DFT results

1. B2 cobalt monoaluminide in Pm-3m, no. 221, pressure: 3 GPa: DFT-PBEsol density of states within about 0.2 eV of the Fermi level 0.393 states/eV per atom, mean Fermi velocity 3.012 10⁵ m/s, melting point 2320 K [expt.: CoAl (Pm-3m) at ambient pressure: melting point 1628 °C (congruent)]
2. Br6 Sc1 V1 in P-31m, no. 162, -2% axial strain in the [1-100] direction: optB88-vdW density of states within about 0.2 eV of the Fermi level 0.735 states/eV per atom, spin polarisation near the Fermi level 100 %, largest spin moment on one atom 1.903 μB
3. elemental antimony in Pm-3m, no. 221: SCAN (remark: doubtful) density of states within about 0.2 eV of the Fermi level 0.487 states/eV per atom
4. iron dibromide, nanosheet, ε_biax = +3% in plane: DFT (LDA) density of states within about 0.2 eV of the Fermi level 1.052 states/eV per atom, spin polarisation near the Fermi level -100 %, largest spin moment on one atom 3.501 μB, energy relative to the unstrained cell 11.77 meV/atom, mean in-plane stress, positive in tension 1.551 N/m
5. N2 V1 W1 in P-3m1, no. 164, keeping the CrWN2 lattice: DFT-PBE density of states within about 0.2 eV of the Fermi level 0.485 states/eV per atom, mean Fermi velocity 4.976 10⁵ m/s
6. Ge1 Mo1 Si1 in I4mm, no. 107, +1.5% strain along [001], no Poisson relaxation: DFT (LDA) density of states within about 0.2 eV of the Fermi level 0.150 states/eV per atom, mean Fermi velocity 4.413 10⁵ m/s
7. C1 Mo1 N1 Ta1 in Pmm2, no. 25: DFT (LDA) density of states within about 0.2 eV of the Fermi level 0.121 states/eV per atom
8. C2 Si1 W1 in P63mc, no. 186: WC density of states within about 0.2 eV of the Fermi level 0.475 states/eV per atom
9. tungsten hemicarbide in P-31m, no. 162, +2.4% (10-10) biaxial strain, out-of-plane dimension fixed: DFT-r2SCAN density of states within about 0.2 eV of the Fermi level 0.587 states/eV per atom, energy relative to the unstrained cell 34.59 meV/atom, mean in-plane stress, positive in tension 17.53 GPa
10. AlSb in Cmcm: WC density of states within about 0.2 eV of the Fermi level 0.334 states/eV per atom, mean Fermi velocity 8.466 10⁵ m/s
11. Ag1 W1 in Cmmm, no. 65: DFT-PBEsol density of states within about 0.2 eV of the Fermi level 0.658 states/eV per atom, mean Fermi velocity 5.606 10⁵ m/s
12. In2 N1 P1 in P3m1, no. 156, +1.6% (10-10) biaxial strain, out-of-plane dimension fixed: DFT (LDA) density of states within about 0.2 eV of the Fermi level 0.133 states/eV per atom, energy relative to the unstrained cell 6.605 meV/atom, mean in-plane stress, positive in tension 3.222 GPa
13. Br3 Cs4 Sb3 in Cm, no. 8: revPBE+D3(BJ) density of states within about 0.2 eV of the Fermi level 0.566 states/eV per atom
14. ordered Sn2.5Ge0.5C2 in R3m, no. 160: AM05 density of states within about 0.2 eV of the Fermi level 0.316 states/eV per atom
15. β-palladium monohydride, ε_biax = -0.8% in the (001) plane: WC density of states within about 0.2 eV of the Fermi level 0.234 states/eV per atom, mean Fermi velocity 7.724 10⁵ m/s, energy relative to the unstrained cell 0.480 meV/atom, mean in-plane stress, positive in tension -1.168 GPa
16. Mo4Te3 in R-3m, +1.6% biaxial strain in the (0001) plane: WC density of states within about 0.2 eV of the Fermi level 0.727 states/eV per atom
17. Al1 As1 Ga1 N1 in P3m1, no. 156, ε_biax = -2% in the (0001) plane: DFT-PBEsol density of states within about 0.2 eV of the Fermi level 0.153 states/eV per atom, energy relative to the unstrained cell 8.035 meV/atom, mean in-plane stress, positive in tension -4.017 GPa
18. Bi1 Nb1 O6 Sn2 in P4/mmm, no. 123: DFT-PBE density of states within about 0.2 eV of the Fermi level 0.225 states/eV per atom
19. ordered CdTe0.5S0.5 in P4/mmm, no. 123: DFT (LDA) density of states within about 0.2 eV of the Fermi level 0.257 states/eV per atom, mean Fermi velocity 5.405 10⁵ m/s
20. Mo1 Nb1 Si4 Ti2 in Pmm2, no. 25: vdW-DF-cx density of states within about 0.2 eV of the Fermi level 0.492 states/eV per atom
21. Al1 C1 Mn3 in Pm-3m, no. 221: WC density of states within about 0.2 eV of the Fermi level 0.719 states/eV per atom, spin polarisation near the Fermi level -36.66 %, largest spin moment on one atom 1.234 μB [expt.: ordered moment 1.25 μB (perovskite type, for Mn)]
22. Au1 Ga1 O1 S1 in P3m1, no. 156: DFT-PBEsol density of states within about 0.2 eV of the Fermi level 0.481 states/eV per atom, mean Fermi velocity 2.463 10⁵ m/s
23. Mo1 Re1 S2 Se2 in P-6m2, no. 187: DFT-r2SCAN density of states within about 0.2 eV of the Fermi level 0.332 states/eV per atom, spin polarisation near the Fermi level 59.81 %, largest spin moment on one atom 0.621 μB
24. C1 Ge2 Si1 in Cm, no. 8, +4.5% axial strain in the [001] direction: GFN1-xTB (tight binding) density of states within about 0.2 eV of the Fermi level 0.089 states/eV per atom, energy relative to the unstrained cell 16.09 meV/atom, uniaxial stress, positive in tension 6.283 GPa